First-principles data

[r2SCAN meta-GGA] low-density amorphous structure of InGaZnO₄ at 4.75 grams per cubic centimetre, O atom (bonded to 2 In and 1 Ga; 3.12 Å from the defect) at an O vacancy holding one H (charge +1; as H on metal; the missing O was bonded to 2 In and 1 Ga; nearest metals Ga at 1.8 Å, In at 2.3 Å, In at 2.7 Å, Zn at 3.2 Å and In at 3.5 Å) (remark: not checked against measurements; a learned potential made the glass; without the cell's charged background, about 0.2 eV higher per unit of positive charge; with the core hole its sign may differ): initial-state O 1s binding-energy shift (relative to its element's mean in the defect-free film) = 0.77 eV, initial-state O 1s binding-energy shift (relative to the same atom without the defect) = 0.33 eV
[r2SCAN meta-GGA] amorphous In-Ga-Zn-O (In:Ga:Zn = 1:1:2), O atom (bonded to 2 In and 1 Ga; 2.46 Å from the defect) at interstitial H (charge -1; as H on metal; nearest metals Ga at 1.7 Å, In at 1.9 Å, Zn at 2.7 Å, In at 3.1 Å and Zn at 3.2 Å) (remark: not checked against measurements; a learned potential made the glass; usually not the lowest form at this charge; without the cell's charged background, about 0.2 eV higher per unit of positive charge; with the core hole its sign may differ): initial-state O 1s binding-energy shift (relative to its element's mean in the defect-free film) = -0.04 eV, initial-state O 1s binding-energy shift (relative to the same atom without the defect) = -0.27 eV
[r2SCAN meta-GGA] amorphous indium zinc oxide with an atomic In:Zn ratio of 1:3, O atom (bonded to 1 In and 4 Zn; 3.93 Å from the defect) at an O vacancy (charge 0; the missing O was bonded to 1 In and 3 Zn; nearest metals Zn at 1.8 Å, Zn at 1.8 Å, Zn at 1.8 Å, In at 2.2 Å and Zn at 3.1 Å) (remark: not checked against measurements; a learned potential made the glass; includes a lasting rearrangement of the glass; with the core hole its sign may differ): initial-state O 1s binding-energy shift (relative to its element's mean in the defect-free film) = -0.11 eV, initial-state O 1s binding-energy shift (relative to the same atom without the defect) = 0.03 eV
[r2SCAN meta-GGA] amorphous In-Ga oxide (In:Ga = 3:1), O atom (bonded to 4 In; 3.52 Å from the defect) at an O vacancy holding two H (charge 0; as two H on metals; the missing O was bonded to 3 In; nearest metals In at 1.9 Å, In at 2.1 Å, In at 2.1 Å, In at 3.7 Å and In at 3.7 Å) (remark: not checked against measurements; a learned potential made the glass; with the core hole its sign may differ): initial-state O 1s binding-energy shift (relative to its element's mean in the defect-free film) = 0.17 eV, initial-state O 1s binding-energy shift (relative to the same atom without the defect) = 0.03 eV
[r2SCAN meta-GGA] amorphous In-Ga-Zn-O (In:Ga:Zn = 2:2:1), O atom (bonded to 2 In and 1 Ga; 3.71 Å from the defect) at interstitial H (charge +1; as a hydroxyl; nearest metals Ga at 2.4 Å, In at 2.5 Å, Ga at 2.5 Å, Zn at 2.6 Å and Ga at 2.9 Å) (remark: not checked against measurements; a learned potential made the glass; without the cell's charged background, about 0.2 eV higher per unit of positive charge; with the core hole its sign may differ): initial-state O 1s binding-energy shift (relative to its element's mean in the defect-free film) = -0.66 eV, initial-state O 1s binding-energy shift (relative to the same atom without the defect) = 0.13 eV
[r2SCAN meta-GGA] amorphous In-Ga-Zn-O (In:Ga:Zn = 2:1:1), O atom (bonded to 2 In, 1 Ga and 1 Zn; 3.67 Å from the defect) at interstitial H (charge +1; as a hydroxyl; nearest metals In at 2.4 Å, In at 2.5 Å, Ga at 2.6 Å, In at 2.8 Å and In at 3.0 Å) (remark: not checked against measurements; a learned potential made the glass; without the cell's charged background, about 0.2 eV higher per unit of positive charge; with the core hole its sign may differ): initial-state O 1s binding-energy shift (relative to its element's mean in the defect-free film) = 0.48 eV, initial-state O 1s binding-energy shift (relative to the same atom without the defect) = 0.07 eV
[r2SCAN meta-GGA] amorphous In-Ga-Zn-O (In:Ga:Zn = 1:3:2), O atom (bonded to 2 Ga and 1 Zn; 2.64 Å from the defect) at an O vacancy (charge +2; the missing O was bonded to 2 In and 1 Ga; nearest metals Ga at 2.0 Å, Ga at 2.4 Å, In at 2.4 Å, In at 3.0 Å and Ga at 3.0 Å) (remark: not checked against measurements; a learned potential made the glass; includes a lasting rearrangement of the glass; without the cell's charged background, about 0.2 eV higher per unit of positive charge; with the core hole its sign may differ): initial-state O 1s binding-energy shift (relative to its element's mean in the defect-free film) = -0.40 eV, initial-state O 1s binding-energy shift (relative to the same atom without the defect) = 0.16 eV
[r2SCAN meta-GGA] amorphous-phase Ga₂O₃, O atom (neighbours Ga at 1.86 Å (which has 4 O), Ga at 1.88 Å (4 O), Ga at 1.94 Å (6 O)), defect-free, quenched sample 2 (remark: not checked against measurements; a learned potential made the glass): initial-state O 1s binding-energy shift (relative to its element's mean in the defect-free film) = 0.52 eV
[PBEsol on HSE06+D3(BJ) geometries] amorphous HfO2 on monolayer MoS2, model's only O atom bonded to one H and one Hf in the amorphous HfO2 in a stack (remark: atoms' shifts narrowly missed their lab check; one small model of the interface): initial-state O 1s binding-energy shift (relative to the mean line inside the amorphous HfO2) = -0.53 eV
[r2SCAN meta-GGA] amorphous In-Ga-Zn-O (In:Ga:Zn = 1:1:4), O atom (bonded to 2 In and 1 Zn; 3.92 Å from the defect) at interstitial H (charge +1; as a hydroxyl; nearest metals Zn at 2.3 Å, Zn at 2.4 Å, Zn at 2.5 Å, Zn at 2.6 Å and In at 2.7 Å) (remark: not checked against measurements; a learned potential made the glass; without the cell's charged background, about 0.2 eV higher per unit of positive charge; with the core hole its sign may differ): initial-state O 1s binding-energy shift (relative to its element's mean in the defect-free film) = -0.12 eV, initial-state O 1s binding-energy shift (relative to the same atom without the defect) = 0.14 eV
[r2SCAN meta-GGA] amorphous In-Ga-Zn-O (In:Ga:Zn = 4:2:3), O atom (bonded to 2 In, 1 Ga and 1 Zn; to 2 In and 1 Ga without the defect; 3.61 Å from the defect) at interstitial H (charge -1; as a hydroxyl; nearest metals In at 2.3 Å, In at 2.5 Å, Zn at 2.5 Å, In at 2.6 Å and In at 2.8 Å) (remark: not checked against measurements; a learned potential made the glass; metals trap two of the electrons, and in HSE06 such forms are almost never as stable as charge +1; without the cell's charged background, about 0.2 eV higher per unit of positive charge; with the core hole its sign may differ): initial-state O 1s binding-energy shift (relative to its element's mean in the defect-free film) = -0.13 eV, initial-state O 1s binding-energy shift (relative to the same atom without the defect) = -0.04 eV
[r2SCAN meta-GGA] amorphous In-Zn oxide (In:Zn = 5:1), O atom (bonded to 2 In and 2 Zn; 3.80 Å from the defect) at an O vacancy holding one H (charge +1; as H on metal; the missing O was bonded to 3 In and 1 Zn; nearest metals In at 2.0 Å, Zn at 2.5 Å, In at 2.6 Å, In at 2.8 Å and In at 3.0 Å) (remark: not checked against measurements; a learned potential made the glass; without the cell's charged background, about 0.2 eV higher per unit of positive charge; with the core hole its sign may differ): initial-state O 1s binding-energy shift (relative to its element's mean in the defect-free film) = 0.39 eV, initial-state O 1s binding-energy shift (relative to the same atom without the defect) = 0.06 eV
[r2SCAN meta-GGA] amorphous In-Ga-Zn-O (In:Ga:Zn = 2:1:2), O atom (bonded to 2 In and 2 Zn; 3.85 Å from the defect) at an O vacancy (charge +2; the missing O was bonded to 2 In, 1 Ga and 1 Zn; nearest metals Zn at 1.9 Å, Ga at 2.0 Å, In at 2.4 Å, In at 2.6 Å and Ga at 3.3 Å) (remark: not checked against measurements; a learned potential made the glass; without the cell's charged background, about 0.2 eV higher per unit of positive charge; with the core hole its sign may differ): initial-state O 1s binding-energy shift (relative to its element's mean in the defect-free film) = -0.09 eV, initial-state O 1s binding-energy shift (relative to the same atom without the defect) = -0.01 eV
[r2SCAN meta-GGA] amorphous In-Ga-Zn oxide (In:Ga:Zn = 1:2:1), O atom (bonded to 3 Ga; 3.09 Å from the defect) at an O vacancy holding one H (charge +1; as H on metal; the missing O was bonded to 1 In, 2 Ga and 1 Zn; nearest metals Ga at 1.8 Å, In at 2.0 Å, Ga at 2.5 Å, Zn at 2.6 Å and Ga at 3.7 Å) (remark: not checked against measurements; a learned potential made the glass; without the cell's charged background, about 0.2 eV higher per unit of positive charge; with the core hole its sign may differ): initial-state O 1s binding-energy shift (relative to its element's mean in the defect-free film) = 0.07 eV, initial-state O 1s binding-energy shift (relative to the same atom without the defect) = 0.06 eV
[r2SCAN meta-GGA] amorphous In-Ga-Zn-O (In:Ga:Zn = 5:1:3), O atom (bonded to 3 In and 1 Zn; 3.43 Å from the defect) at interstitial H (charge -1; as a hydroxyl; nearest metals Zn at 2.6 Å, In at 2.8 Å, In at 2.9 Å, In at 3.1 Å and In at 3.1 Å) (remark: not checked against measurements; a learned potential made the glass; metals trap two of the electrons, and in HSE06 such forms are almost never as stable as charge +1; includes a lasting rearrangement of the glass; without the cell's charged background, about 0.2 eV higher per unit of positive charge; with the core hole its sign may differ): initial-state O 1s binding-energy shift (relative to its element's mean in the defect-free film) = 0.20 eV, initial-state O 1s binding-energy shift (relative to the same atom without the defect) = 0.11 eV
[r2SCAN meta-GGA] amorphous In-Zn oxide (In:Zn = 2:1), O atom (bonded to 2 In and 2 Zn; 3.47 Å from the defect) at interstitial H (charge -1; as a hydroxyl; nearest metals Zn at 2.6 Å, In at 2.7 Å, In at 2.8 Å, Zn at 2.9 Å and In at 3.1 Å) (remark: not checked against measurements; a learned potential made the glass; it may ionize in a larger cell; metals trap two of the electrons, and in HSE06 such forms are almost never as stable as charge +1; without the cell's charged background, about 0.2 eV higher per unit of positive charge; with the core hole its sign may differ): initial-state O 1s binding-energy shift (relative to its element's mean in the defect-free film) = -0.09 eV, initial-state O 1s binding-energy shift (relative to the same atom without the defect) = 0.09 eV
[r2SCAN meta-GGA] amorphous In-Ga-Zn oxide (In:Ga:Zn = 1:4:1), O atom (bonded to 1 In, 1 Ga and 2 Zn; 3.36 Å from the defect) at an O vacancy holding one H (charge -1; as H on metal; the missing O was bonded to 3 Ga; nearest metals Ga at 1.5 Å, Ga at 1.6 Å, Ga at 2.1 Å, Ga at 2.7 Å and Ga at 3.4 Å) (remark: not checked against measurements; a learned potential made the glass; metals trap two of the electrons, and in HSE06 such forms are almost never as stable as charge +1; without the cell's charged background, about 0.2 eV higher per unit of positive charge; with the core hole its sign may differ): initial-state O 1s binding-energy shift (relative to its element's mean in the defect-free film) = -0.47 eV, initial-state O 1s binding-energy shift (relative to the same atom without the defect) = -0.33 eV
[r2SCAN meta-GGA] amorphous Ga-Zn oxide (Ga:Zn = 2:1), O atom (bonded to 3 Ga; 2.65 Å from the defect) at an O vacancy (charge +2; the missing O was bonded to 2 Ga and 2 Zn; nearest metals Ga at 1.8 Å, Zn at 2.3 Å, Zn at 2.6 Å, Ga at 2.6 Å and Zn at 3.0 Å) (remark: not checked against measurements; a learned potential made the glass; includes a lasting rearrangement of the glass; without the cell's charged background, about 0.2 eV higher per unit of positive charge; with the core hole its sign may differ): initial-state O 1s binding-energy shift (relative to its element's mean in the defect-free film) = 0.77 eV, initial-state O 1s binding-energy shift (relative to the same atom without the defect) = 0.33 eV
[r2SCAN meta-GGA] amorphous In-Ga oxide (In:Ga = 1:1), O atom (bonded to 2 In and 1 Ga; 3.34 Å from the defect) at an O vacancy holding one H (charge +1; as H on metal; the missing O was bonded to 3 In; nearest metals In at 2.0 Å, In at 2.1 Å, In at 2.5 Å, Ga at 3.2 Å and In at 3.5 Å) (remark: not checked against measurements; a learned potential made the glass; without the cell's charged background, about 0.2 eV higher per unit of positive charge; with the core hole its sign may differ): initial-state O 1s binding-energy shift (relative to its element's mean in the defect-free film) = -0.31 eV, initial-state O 1s binding-energy shift (relative to the same atom without the defect) = 0.11 eV